Calculated properties

Q: What does HSE06+BSE give for orthorhombic Hf$_{2}$SnSiO$_{8}$ (Immm)?
A: The 589 nm refractive index with excitonic contributions included is 2.033.

Task: estimate the HSE06+BSE result for orthorhombic ordered Mg$_{0.75}$Zn$_{0.25}$O (Pmmm) (-2.4% biaxial strain in the (001) plane).
Answer: 589 nm refractive index with excitonic contributions included 1.900

Task: estimate the HSE06+BSE result for rhombohedral boron monoselenide (R$\bar{3}$m) (on the lattice of BS).
Answer: 589 nm refractive index with excitonic contributions included 3.016

Task: estimate the HSE06+BSE result for ZnHfSiO5 (C2/c).
Answer: 589 nm refractive index with excitonic contributions included 1.909

Q: What does HSE06+BSE give for K2LuGaO4 (P2/m) (on the lattice of K2LuInO4)?
A: The 589 nm refractive index with excitonic contributions included is 2.029.

Task: estimate the HSE06+BSE result for cubic potassium tantalate (started as Pm-3m).
Answer: 589 nm refractive index with excitonic contributions included 2.418
In the lab, it shows a refractive index of 2.24 (cubic perovskite, at 633 nm, 298 K).

Q: What does HSE06+BSE give for Lu2O2S (P63/mmc)?
A: The 589 nm refractive index with excitonic contributions included is 2.318.

Task: estimate the HSE06+BSE result for rhombohedral strontium hafnate (R$\bar{3}$).
Answer: 589 nm refractive index with excitonic contributions included 2.001